Simulation summary

La4LuSc3O12 (space group P-1), +2% uniaxial strain along [001], other dimensions held
functional: r2SCAN
remark: doubtful
harmonic average of the effective mass of holes over crystal directions: 1.144 m0

monoclinic HfMoO5 (space group Pm), +1.5% biaxial strain parallel to (001)
functional: PBE
harmonic average of the effective mass of holes over crystal directions: 2.179 m0
strain energy: 4.389 meV/atom
mean biaxial stress (tension positive): 3.328 GPa